Computed values

Formula & Symmetry & Method & Calculated band gap Eg [eV] \\
\hline
SrSe2F10 & C2/c, no. 15 & HSE06 hybrid DFT & 6.42 \\
HgCdRe2O8 & C2/m, no. 12 & HSE06 hybrid DFT & 3.58 \\
Ca2Fe(BO3)2 & C2/m, no. 12 & HSE06 hybrid DFT & 3.79 \\
Ce2OBr3 & C2/m, no. 12 & HSE06 hybrid DFT & 1.24 \\
Ga2Cr4O9 & P-3c1, no. 165 & r2SCAN+U & 2.83 \\
PtAu2Sn2Bi2 & C2/m, no. 12 & HSE06 hybrid DFT & 0.00 \\
Mn3CuAl4 & P4/mmm, no. 123 & r2SCAN meta-GGA & 0.00 \\
Sr3Fe2NbO9 & P-3m1 & HSE06 hybrid DFT & 0.00 \\